crystal, system, theory, remark, result
an O vacancy in amorphous InGaZnO4 of low density (5.24 g/cm³), "mean over 5 sites with 1 In + 1 Ga + 1 Zn around the O site, Fermi level at the conduction band minimum, against ½O2", hybrid DFT (HSE06), a learned potential made the glass; not checked against measurements, energy of formation for charge state 0 3.33 eV
Si-terminated HfSi(210) slab with CH3CH2CH2 adsorbed (bulk axes b < c < a), -, r2SCAN+rVV10//rev-vdW-DF2, the same calculation in rev-vdW-DF2 missed its lab check, "formation energy (reference species: CH4(g), H2(g)) 1.86 eV"
adsorbed CF2C(O)CC(O)O on Cu(111), -, rev-vdW-DF2, this method missed its lab check, "formation energy referenced to gas-phase H2O, CH4, HF and H2 9.15 eV"
"O vacancy with two H inside, in amorphous GaZnO (cation ratio Ga:Zn = 1:5)", "mean over sites, EF = E_CBM, vs. ½O2 and ½H2", HSE06 (relaxed in HSE06), a learned potential made the glass; not checked against measurements, energy of formation for charge state +2 3.31 eV; energy of formation for charge state 0 3.34 eV
interstitial H near the interface of Hf0.5Zr0.5O2/SiO2 on Si(001), "1.4 Å into the amorphous Hf0.5Zr0.5O2 from interface 3, the second interface of SiO2 with Hf0.5Zr0.5O2, bonded to 1 O at charge +1, bonded to 1 Hf + 1 Zr at charge -1, Fermi level at the VBM of Si, against H2 molecules", DFT (r2SCAN), one site in one model; not checked against measurements, formation energy for a defect charge of +1 0.00 eV
Hf(HBr)(NH)Br3 adsorbate on the Hf/N-terminated HfN(100) facet, -, r2SCAN+rVV10//rev-vdW-DF2, the same calculation in rev-vdW-DF2 missed its lab check; the program warned about an electronic state, "formation energy referenced to solid Hf and gas-phase HBr, NH3 and H2 -10.59 eV"
SiHCl2 on Si-terminated tetragonal MoSi2(112) with 16.9 preadsorbed Si atoms/nm², periodic surface cell of 1.24 square nanometres, RPBE//rev-vdW-DF2, the same calculation in rev-vdW-DF2 missed its lab check on clean surfaces; the surface itself rearranges; the layer rearranges into a lower form than its reference; the layer has a lower arrangement that the search missed, "formation energy relative to HCl(g), SiH4(g) and H2(g) -1.76 eV"
CH3CC* on the Mo/N-terminated β-Mo2N(001) surface, -, optB88-vdW//rev-vdW-DF2, the same calculation in rev-vdW-DF2 missed its lab check, "formation energy (reference species: CH4(g), H2(g)) 2.46 eV"
adsorbed CHCHCHC on Rh(111) with preadsorbed I at 3.0 atoms/nm², periodic surface cell of 1.01 square nanometres, optB88-vdW//rev-vdW-DF2, the same calculation in rev-vdW-DF2 missed its lab check on clean surfaces, "formation energy (reference species: CH4(g), H2(g)) 4.03 eV; change in E_ads with respect to the pristine surface (positive = less strongly bound) 0.15 eV"
"CH2CHCHC on CsCl-structured RuSi(110), mixed Ru/Si termination", -, r2SCAN+rVV10//rev-vdW-DF2, the same calculation in rev-vdW-DF2 missed its lab check, "formation energy (reference species: CH4(g), H2(g)) 4.95 eV"
single Cl-for-O substitution in amorphous-phase Ga2O3, "at an O site with original Ga–O bond lengths of 1.81, 1.87 and 1.92 Å, EF at the CBM, referenced to ½Cl2 and ½O2", DD-PBE0, a learned potential made the glass; not checked against measurements; one site in one model, energy of formation for charge state +1 5.33 eV; energy of formation for charge state -1 4.22 eV
C atom adsorbed on Mo(110) at an O precoverage of 6.2 nm⁻², periodic surface cell of 1.12 square nanometres, rev-vdW-DF2, "this method missed its lab check on clean surfaces; the layer rearranges into a higher form than its reference, and a lower one may exist", "formation energy (reference species: CH4(g), H2(g)) 0.87 eV; change in E_ads with respect to the pristine surface (positive = less strongly bound) 0.00 eV"
"chlorine incorporated in place of oxygen in an amorphous oxide of In, Ga and Zn in the atomic ratio 4:2:3", "at an O site with original In–O bond lengths of 2.07, 2.10 and 2.17 Å, EF at the CBM, referenced to ½Cl2 and ½O2", DD-PBE0, "a learned potential made the glass; not checked against measurements; one site in one model; the ion has left its site, so it's more like an interstitial near a neutral vacancy", energy of formation for charge state -1 2.24 eV
adsorbed CH2C(O)CC(CH)O on Ir(211), -, optB88-vdW//rev-vdW-DF2, the same calculation in rev-vdW-DF2 missed its lab check, "formation energy relative to CH4(g), H2O(g) and H2(g) 5.03 eV"
adsorbed SiH3SiH2SiH2 on Si-terminated Mo5Si3(110), -, optB88-vdW//rev-vdW-DF2, "the same calculation in rev-vdW-DF2 missed its lab check; a bond is so stretched that an adsorbate may be little more than its pieces; some starts fell apart, so it may be short-lived", "formation energy (reference species: SiH4(g), H2(g)) -1.37 eV"
adsorbed AlH(CH3)2F on Al-terminated Al3Ti(110), -, r2SCAN+rVV10//rev-vdW-DF2, the same calculation in rev-vdW-DF2 missed its lab check, "formation energy referenced to solid Al and gas-phase CH4, HF and H2 -1.58 eV"
Zr(CH2)(CH3) adsorbed on Si-terminated ZrSi2(021) (axes c < a < b), -, r2SCAN+rVV10//rev-vdW-DF2, the same calculation in rev-vdW-DF2 missed its lab check, "energy of formation from Zr(s), CH4(g) and H2(g) -0.29 eV"
CCCC adsorbate on the Ni/Si-terminated NiSi(111) facet, -, RPBE//rev-vdW-DF2, the same calculation in rev-vdW-DF2 missed its lab check, "formation energy (reference species: CH4(g), H2(g)) 8.61 eV"
silicon vacancy close to the Si(001)/Si3N4 interface, "on the Si side, 3.8 Å from interface 2, site with 4 Si nearest neighbors, Fermi level at the Si valence band maximum, Si reservoir", DFT (r2SCAN), one site in one model; a nearby site is lower; a lower state of another sort isn't counted; includes a wider rearrangement of the stack; not converged with the cell's size; not checked against measurements, formation energy for a defect charge of +2 3.68 eV
adsorbed OBO on Ru(10-15), -, r2SCAN+rVV10//rev-vdW-DF2, the same calculation in rev-vdW-DF2 missed its lab check, "formation energy relative to H2O(g), BH3(g) and H2(g) -3.82 eV"
SiHOCH(CH2N(CH3)2)(CH3) adsorbed on a silicon-terminated NiSi2(111) slab, -, RPBE//rev-vdW-DF2, the same calculation in rev-vdW-DF2 missed its lab check, "ΔE_form against gas-phase CH4, NH3, H2O, SiH4 and H2 5.64 eV"
interstitial H near the interface of SiO2 on Si(001) (model 3), "5.6 Å into the amorphous SiO2 from interface 1, bonded to 1 O at charge +1, bonded to 1 Si at charge -1, Fermi level at the VBM of Si, against H2 molecules", hybrid DFT (HSE06), one site in one model; not checked against measurements, formation energy for a defect charge of +1 0.81 eV
"fluorine interstitial defect in a-Ga-Zn-O, Ga/Zn = 1/2", "site where it relaxes to a fluoride ion in charge state -1, F coordinated to two Zn atoms at 2.03 and 2.16 Å, EF at the CBM, relative to ½F2", HSE06 (relaxed in HSE06), a learned potential made the glass; not checked against measurements; one site in one model, energy of formation for charge state -1 -3.19 eV
single O2 molecule in an interstitial position in amorphous 1:3 In-Zn oxide, "next to a cavity, relaxed structure at charge 0: triplet-state O2, first O not metal-bound, second O bound to Zn at 2.47 Å, EF = EC, O2 gas reference", HSE06 (relaxed in HSE06), "a learned potential made the glass; not checked against measurements, and a related check on crystals missed; without dispersion; one site in one model", energy of formation for charge state 0 1.24 eV; energy of formation for charge state -1 0.72 eV
an O vacancy holding one H in amorphous Ga-Zn oxide (Ga:Zn = 2:1), "mean over sites, Fermi level at the conduction band minimum, against ½O2 and ½H2", HSE06 (relaxed in HSE06), "a learned potential made the glass; not checked against measurements; some of its traps are shallow in r2SCAN, and may ionise in a larger cell", energy of formation for charge state -1 4.33 eV
an interstitial O2 molecule in amorphous In-Zn oxide (In:Zn = 1:1), "at a site beside a void where it rests at charge -1 as a superoxide ion, with O bonded to Zn at 1.99 Å, Zn at 2.09 Å, and O bonded to Zn at 2.32 Å, In at 2.41 Å, Fermi level at the conduction band minimum, against O2 gas", DD-PBE0, "a learned potential made the glass; not checked against measurements, and a related check on crystals missed; without dispersion; one site in one model", energy of formation for charge state -1 1.05 eV
cyclo-[CH2CH2CHCHCH] on Al-terminated Al3Ta(110), -, optB88-vdW//rev-vdW-DF2, the same calculation in rev-vdW-DF2 missed its lab check, "formation energy (reference species: CH4(g), H2(g)) 4.28 eV"
AlHF adsorbate on the Al/Rh-terminated RhAl(110) facet, -, rev-vdW-DF2, this method missed its lab check; a bond is so stretched that an adsorbate may be little more than its pieces, formation energy relative to Al(s) and HF(g) -3.18 eV
adsorbed ZnO on W(110), -, optB88-vdW//rev-vdW-DF2, "the same calculation in rev-vdW-DF2 missed its lab check; some starts fell apart, so it may be short-lived", "energy of formation from Zn(s), H2O(g) and H2(g) -1.20 eV"
Cl on O's site in amorphous In-Ga-Zn oxide (In:Ga:Zn = 3:2:1), "at an O site originally bonded to Ga at 1.86 Å, Ga at 1.95 Å, In at 2.15 Å, Fermi level at the conduction band minimum, against ½Cl2 and ½O2", DFT (r2SCAN), a learned potential made the glass; not checked against measurements; one site in one model; includes a lasting rearrangement of the glass, energy of formation for charge state +1 0.92 eV
peroxide O-O bond arising from self-trapping of holes (net charge +2) in amorphous In-Ga-Zn-O with [In]:[Ga]:[Zn] = 10:1:1, "within a few Å of an O site at EV, initially d(O–Zn) = 1.91 Å and d(O–In) = 2.09, 2.11 Å, EF = EC, vs. pristine film", HISS, "a learned potential made the glass; not checked against measurements, and a related check on crystals missed; one site in one model", energy of formation for charge state +2 3.09 eV
interstitial O in amorphous In-Ga oxide (In:Ga = 1:2), "at a site where it rests at charge 0 as a peroxide ion, with O bonded to Ga at 1.82 Å, and O bonded to Ga at 1.81 Å, Ga at 2.22 Å, Fermi level at the conduction band minimum, against ½O2", DD-PBE0, "a learned potential made the glass; not checked against measurements, and a related check on crystals missed; a single hole may be bound too weakly; one site in one model; includes a lasting rearrangement of the glass; a lower form of another sort isn't counted", energy of formation for charge state -1 0.00 eV